Simulation summary

We ran LDA on AlNi$_2$Tl [P4/mmm] and found that its lowest optical phonon at the zone centre (negative if imaginary) is -34.77 cm⁻¹.
We ran r²SCAN on Cr$_4$FeLi$_5$O$_{10}$ [R$\bar{3}$m] and found that its net moment is 0.85 μB/atom.